Calculations on HfZr3O8 (I-42m, tetragonal) with PBE yield a ΔH_f of -3.42 eV atom⁻¹.